DFT results

## CsW2O6 (space group Fd-3m)
PBEsol results
remark: with most of the surface rearranged
weighted surface energy of the Wulff shape: 0.617 J m-2
flatness of the Wulff construction: 1
elongation of the crystal's equilibrium form: 1
Wulff shape sphericity Ψ: 0.96
E_f of a 5 nm nanoparticle: -2.151 eV/atom

## Cd(C5H3O2N2)(N3) (space group P21/c)
r²SCAN results
weighted surface energy of the Wulff shape: 0.19 J m-2
relative area of the most exposed facet family in the Wulff construction: 35 %
flatness of the Wulff construction: 1.37
elongation of the crystal's equilibrium form: 1.04
Wulff shape sphericity Ψ: 0.85
E_f of a 5 nm nanoparticle: -0.104 eV/atom

## La2Ni2Si2C (space group C2/m)
r²SCAN results
weighted surface energy of the Wulff shape: 1.11 J m-2
relative area of the most exposed facet family in the Wulff construction: 28 %
flatness of the Wulff construction: 1.42
elongation of the crystal's equilibrium form: 1.05
Wulff shape sphericity Ψ: 0.91
E_f of a 5 nm nanoparticle: -0.416 eV/atom

## Sc3S2 (space group P63mc)
r2SCAN+rVV10 results
weighted surface energy of the Wulff shape: 1.153 J m-2
relative area of the most exposed facet family in the Wulff construction: 50 %
flatness of the Wulff construction: 1
elongation of the crystal's equilibrium form: 1.21
Wulff shape sphericity Ψ: 0.94
E_f of a 5 nm nanoparticle: -1.531 eV/atom